| Crystal | Symmetry | Functional | Refractive index n$_{a}$ (E ∥ a) | n$_{b}$ | Refractive index n$_{c}$ (E ∥ c) |
|---|---|---|---|---|---|
| AgAlTeSe | I2$_{1}$2$_{1}$2$_{1}$ | r²SCAN and r²SCAN+rVV10 | 2.628 | 2.652 | 2.593 |